Simulation summary

YBiV2O8 in I-4m2 was studied in HSE (remark: doubtful: it includes the strain energy of another functional's geometry), where its E_mix (ref. YVO4 and BiVO4, both I41/amd) equals 5.104 meV atom⁻¹.